Simulation summary

| crystal | symmetry | case | functional | remark | result |
|---|---|---|---|---|---|
| AlHMe2 adsorbed on Si(100)-(2×1), with one OH and one H on each dimer, and every OH on the same side of the row | - | associative (non-dissociative) adsorption at 0.85 nm⁻² | r2SCAN+rVV10 | not checked against measurements; counts from the monomer, though the vapour can be largely dimers | adsorption energy (negative if bound) -1.45 eV |
| a free-standing (210) film of 6 cation layers cut from brookite (Pbca) TiO2 | - | indexed on a 9.2 × 5.4 × 5.1 Å cell, bare | r2SCAN+rVV10 | not checked against measurements | surface energy (mean of both faces) 1.13 J/m2; magnitude of the difference between its faces' vacuum levels 0.02 eV |
| amorphous SiO2 with 4.1 OH per nm² | - | reaction O-H* + Hf(OiPr)4 → O-Hf(OiPr)3* + iPrOH (Hf(OiPr)4 = tetraisopropoxohafnium) at a full inhibitor layer of acetic acid (bound by AcOH + OH* → C2H3O2* + H2O; 3.4 per nm²), 1.45 nm² cell | HSE06-D3(BJ)//r2SCAN+rVV10 | not checked against measurements; from a constrained structure, not a true saddle; one patch of a glass that a learned potential made; the slab has a lower form; the true top may be higher | transition-state energy (relative to the separated reactants) -0.56 eV; activation barrier (from the adsorbed state) 0.88 eV; shift of the transition-state energy by the inhibitor (inhibited less uninhibited surface, each at its best site) 0.78 eV |
| tetragonal (P42/nmc) Hf0.5Zr0.5O2 with Ti on 6.25% of the cation sites | - | clamped to the polar phase's (111) plane at +3% biaxial strain, in its own lowest orientation, one quasi-random Hf15Zr15Ti2O64 cell | r2SCAN+rVV10 | the tetragonal cell is distorted, and is tetragonal only on average | mean Bader charge of Ti 2.35 e; mean Bader charge of Hf 2.73 e; mean Bader charge of Zr 2.69 e; mean Bader charge of O -1.34 e |
| CH$_{3}$C(CH)NCHCH on (010)-oriented NiSi with a mixed Ni/Si terminating layer (crystal axes chosen so that b < a < c) | - | - | rev-vdW-DF2 | - | shortest bond from adsorbate C to surface Si 1.86 Å; shortest bond from adsorbate N to surface Si 1.81 Å; longest C-C bond length within the adsorbate 1.50 Å; longest C-N bond length within the adsorbate 1.41 Å |
| the reaction CH3C(C)C(CH)CH3* → CH3C(C)CCH3* + CH* on Ru(0001) | - | - | rev-vdW-DF2 | this method missed its lab check | activation barrier from the adsorbed reactant 0.79 eV |
| Cl atom loss from gaseous SiHCl$_{2}$I to form SiHClI | - | - | B2GP-PLYP-D3(BJ)//ωB97X-D3(BJ) | not checked against measurements | bond dissociation energy at 0 K 4.52 eV |
| Sr$_{3}$Au$_{2}$ | R-3 | relaxed using the r2SCAN functional | r2SCAN + spin-orbit coupling + Boltzmann transport with a constant mean free path | not checked against measurements | transverse orbital magnetoresistance Δρ/ρ (averaged over three axes, with field times mean free path at 100 T nm) 4.4 %; transverse orbital magnetoresistance Δρ/ρ (averaged over three axes, with field times mean free path at 1000 T nm) 95 %; longitudinal orbital magnetoresistance Δρ/ρ (averaged over three axes, with field times mean free path at 100 T nm) 2.2 %; longitudinal orbital magnetoresistance Δρ/ρ (averaged over three axes, with field times mean free path at 1000 T nm) 36 % |
| gaseous SeMe(vinyl) | - | name: methyl(vinyl)selenium | ωB97X-D3(BJ) | - | shortest Se-C distance (center to ligand) 1.886 Å; longest Se-C distance (center to ligand) 1.932 Å; C-Se-C angle 99 degrees |
| tetragonal Pt$_{3}$Al | P4/mbm | relaxed using the r2SCAN functional | r2SCAN + Boltzmann transport with a constant mean free path | this method missed its lab check; the mean Hall coefficient's sign depends on the scattering that is assumed; the bands' parts of the mean Hall coefficient nearly cancel, so unequal scattering could change even its sign | ordinary weak-field Hall coefficient at 295 K (negative if electron-like) (field along a) -1.55 ×10⁻¹⁰ m³/C; ordinary weak-field Hall coefficient at 295 K (negative if electron-like) (field along c) 0.559 ×10⁻¹⁰ m³/C; ordinary weak-field Hall coefficient at 295 K (negative if electron-like) (averaged over directions) -0.848 ×10⁻¹⁰ m³/C |
| the reaction CHOH* → COH* + H* on Si-terminated Mo5Si3(110) | - | - | harmonic transition-state theory on rev-vdW-DF2 | this method missed its lab check on barriers | log10 of the forward rate constant in s⁻¹ (200 °C) 10.1; log10 of the forward rate constant in s⁻¹ (300 °C) 10.8; log10 of the forward rate constant in s⁻¹ (400 °C) 11.3; log10 of the backward rate constant in s⁻¹ (300 °C, per site at unit coverages) 4.7 |
| amorphous In-Ga-Zn-O (In:Ga:Zn = 2:1:1) | - | H atom (of a hydroxyl; nearest O at 0.981 and 2.04 Å; its O has In at 2.15 Å (which has 5 O), In at 2.25 Å (5 O), In at 2.35 Å (4 O)) at interstitial H (charge -1; as a hydroxyl; nearest metals In at 2.5 Å, In at 2.7 Å, Zn at 2.7 Å, In at 2.8 Å and Ga at 3.0 Å) | HSE06 on r2SCAN geometries | such values missed their lab check, which had only other elements; a learned potential made the glass; metals trap two of the electrons, and in HSE06 such forms are almost never as stable as charge +1; includes a lasting rearrangement of the glass | quadrupole coupling C_Q of ²H 0.250 MHz; field-gradient asymmetry η 0.06 |
| a-InGaZnO$_{4}$ (low density, 5.24 g/cc) | - | In atom (with a share of the trapped electrons; neighbours O at 2.09, 2.10, 2.30 and 2.31 Å; nearest metal In at 2.74 Å; 2.71 Å from the defect) at interstitial H (charge -1; as a hydroxyl; nearest metals Zn at 2.5 Å, In at 2.7 Å, In at 2.7 Å, Zn at 3.1 Å and In at 3.3 Å) | r2SCAN | such values missed their lab check, which had only other elements; a learned potential made the glass; it may ionize in a larger cell; metals trap two of the electrons, and in HSE06 such forms are almost never as stable as charge +1; includes a lasting rearrangement of the glass | quadrupole coupling C_Q of ¹¹⁵In -300 MHz; field-gradient asymmetry η 0.64 |
| amorphous In-Zn mixed oxide with a molar In-to-Zn ratio of 1:2 | - | O atom (bonded to 1 In and 3 Zn; 2.74 Å from the defect) at an O vacancy (charge +2; the missing O was bonded to 2 In and 2 Zn; nearest metals In at 2.2 Å, Zn at 2.3 Å, Zn at 2.4 Å, In at 2.6 Å and Zn at 3.4 Å) | HSE06 on r2SCAN geometries | such values missed their lab check; a learned potential made the glass; includes a lasting rearrangement of the glass | quadrupole coupling C_Q of ¹⁷O -2.96 MHz |
| the gas-phase oxidative addition Rh(EtCp)(CO) + H2 → RhH2(EtCp)(CO) | - | - | ωB97X-D3(BJ) | - | H-H distance (broken bond, in the product) 1.88 Å; H-H Mayer bond order (broken bond, in the product) 0.03; Rh-H distance (new bond in the product) 1.55 Å; Hirshfeld charge on the Rh in the product 0.25 e |
| monoclinic HfO$_{2}$ | P2$_{1}$/c | (H$_\text{i}$ + F$_\text{O}$) complex, defect charge -2, O site with CN = 4, C1 point symmetry | PBEsol at r2SCAN's lattice | - | bond length H-Hf (the shortest at the defect) 1.926 Å; bond length F-Hf (the shortest at the defect) 2.095 Å |
| gas-phase dissociative ionization e⁻ + CF3CF2CHF2 → n-C3F7 + H⁺ + 2 e⁻ | - | parent molecule: 1,1,1,2,2,3,3-heptafluoropropane | ωB97M-V//ωB97X-D3(BJ) | - | thermochemical threshold energy at 0 K 17.79 eV |
| Si–C bond hydrolysis of the low-k SiCOH model cluster Si(CH$_{3}$)$_{2}$(OH)-CH$_{3}$ in liquid water | - | 3 further explicit waters, in pure water, dissociative path | ωB97M-V/SMD//B3LYP-D4 | this method missed its lab check; no saddle was found, so a constrained structure stands in for it | electronic energy of the second transition state relative to the separated reactants (Si-O forms and 3 H transfers) 89.9 kJ/mol |
| AlOF (amorphous) | - | ligand transfer F* + SiCl4 → Cl* + SiFCl3, which hands Cl to a top Al atom (originally bonded to 4 F and 2 O), A = 1.39 nm² per surface cell | rev-vdW-DF2//r2SCAN+rVV10 | not checked against measurements; one site of one small amorphous model; the starting site has a lower form | adsorption energy before reaction (negative if bound) -0.41 eV; reaction energy (from the separated reactants to the separated products) -0.16 eV; reaction energy (from the separated reactants to the adsorbed products, before desorption) -0.72 eV; desorption energy of the gaseous product 0.57 eV |
| P21/c monoclinic HfO$_{2}$ with cation-site Y (12.5%) and anion-site F (6.25%) | - | zero stress, one Hf$_{28}$Y$_{4}$O$_{60}$F$_{4}$ special quasirandom structure (SQS) | r2SCAN+rVV10 | - | mean Born effective charge of Y 3.91 e; mean Born effective charge of Hf 5.07 e; mean Born effective charge of O -2.52 e; mean Born effective charge of F -1.51 e |
| an interstitial O2 molecule in amorphous In-Zn oxide (In:Zn = 1:1) | - | at a site beside a void where it rests at charge -1 as a superoxide ion, with O bonded to Zn at 1.99 Å, Zn at 2.09 Å, and O bonded to Zn at 2.32 Å, In at 2.41 Å, Fermi level at the conduction band minimum, against O2 gas | DD-PBE0 | a learned potential made the glass; not checked against measurements, and a related check on crystals missed; without dispersion; one site in one model; includes a lasting rearrangement of the glass | formation energy (charge -2) -0.08 eV |
| gas-phase dissociative electron attachment e⁻ + GaMe2(OH2) → GaMe2⁻ + H2O | - | - | ωB97M-V//ωB97X-D3(BJ) | not checked against measurements | thermochemical threshold energy at 0 K -0.69 eV |
| anatase-type TiO$_{2}$ with Ti-site co-doping by 1 Al and 1 Ta per 16 formula units | - | relaxed to zero stress, lowest-energy configuration sampled | r2SCAN+rVV10 | this method missed its lab check; these methods wrongly put other TiO2 phases below rutile | energy relative to the rutile phase 12.4 meV per formula unit |
| Ga$_{2}$O$_{3}$ in the amorphous state | - | Ga atom (bonded to 4 O; to 5 O without the defect; 3.84 Å from the defect) at an O vacancy (charge +2; the missing O was bonded to 3 Ga; nearest metals Ga at 2.2 Å, Ga at 2.3 Å, Ga at 2.7 Å, Ga at 3.3 Å and Ga at 3.8 Å) | HSE06 on r2SCAN geometries | such values missed their lab check; a learned potential made the glass; the sign means little, as η is near 1 | quadrupole coupling C_Q of ⁷¹Ga -15.0 MHz |
| polar o-ZrO$_{2}$ co-doped on the cation sublattice with Sc (6.25%) and Ta (6.25%) | - | zero stress, one Zr$_{28}$Sc$_{2}$Ta$_{2}$O$_{64}$ special quasirandom structure (SQS) | r2SCAN+rVV10 | - | volume per cation site 33.61 Å³; mean polar displacement of the anions from their fluorite sites 0.286 Å |
| the Si vacancy on Ir/Si-terminated MnP-type IrSi(010) | - | ideal cut | RPBE + transition-state theory with r2SCAN vibrations | the same calculation in r2SCAN missed its lab check on pure metals' adatoms; the perfect crystal would probably distort at 0 K; a lower path may exist; this ideal face wouldn't be stable in equilibrium; the crystal distorts easily, so it may depend on the cell | log10 of the defect's own diffusion coefficient in cm²/s at 300 °C (across [100]) -12.1 |
| amorphous In-Ga-Zn-O (In:Ga:Zn = 1:1:2) | - | O atom (bonded to 1 In, 1 Ga and 1 Zn; 1.62 Å from the defect) at interstitial H (charge -1; as a hydroxyl; nearest metals Zn at 2.3 Å, Zn at 2.3 Å, Ga at 2.5 Å, Ga at 2.8 Å and In at 3.0 Å) | LAK on r2SCAN geometries | such values missed their lab check; a learned potential made the glass; metals trap two of the electrons, and in HSE06 such forms are almost never as stable as charge +1 | quadrupole coupling C_Q of ¹⁷O 4.34 MHz |
| reaction IrCp(CO)2(g) + 3/2 Al(CH3)2Cl(g) → IrAl(s) + 1/2 AlCl3(g) + CpH(g) + 3/2 C2H2(g) + 2 CO(g) + 5/2 H2(g) | - | - | RPBE//rev-vdW-DF2 | this method missed its lab check, putting depositions too far uphill | electronic reaction energy 4.38 eV; reaction free energy with each gas at 1 bar (200 °C) 0.92 eV; reaction free energy with each gas at 1 bar (300 °C) 0.33 eV; reaction free energy with each gas at 1 bar (400 °C) -0.27 eV |
| gaseous CClBr3⁻ | - | doublet, anion of: tribromochloromethane | ωB97X-D3(BJ) | - | largest Br-C-Cl angle 111 degrees |
| GaN | - | point defect H$_\text{N}$, neutral, off-site H, vacancy–interstitial-like, defect concentration 1×10²⁰ cm⁻³, directionally averaged | PBEsol (partly with r2SCAN force constants) + T-matrix and Boltzmann transport | the same calculation in r2SCAN missed its lab check; from a small supercell, whose images affect the defect strongly | lattice thermal conductivity at 200 K 106 W/(m K); lattice thermal conductivity at 400 K 65.4 W/(m K); lattice thermal conductivity at 600 K 49.4 W/(m K) |
| gas-phase reaction CoI2 → CoI + I | - | - | a collision-limit estimate on CCSD(T)//PBE0-D3(BJ) | not checked against measurements; spin-orbit coupling is treated only roughly; a large T1 diagnostic | log10 of an upper bound on the high-pressure rate constant in s⁻¹ (200 °C) -16.8; log10 of an upper bound on the high-pressure rate constant in s⁻¹ (300 °C) -11.0; log10 of an upper bound on the high-pressure rate constant in s⁻¹ (400 °C) -7.0 |
| GaN:Te (P6_3mc, N_Te = 6.1×10²⁰ cm⁻³, substitutional on 1.39% of the N sublattice) | - | neutral dopants arranged periodically, fixed undoped r2SCAN cell, without spin-orbit interaction | LAK on r2SCAN geometries | not checked against measurements | shift of the valence band edge on doping (aligned at the host's cores) 0.035 eV; spectral weight kept by the valence band edge 93 %; share of the valence band edge on Te 9.3 %; shift of the conduction band edge on doping (aligned at the host's cores) -0.024 eV; spectral weight kept by the conduction band edge 96 %; share of the conduction band edge on Te 0.4 % |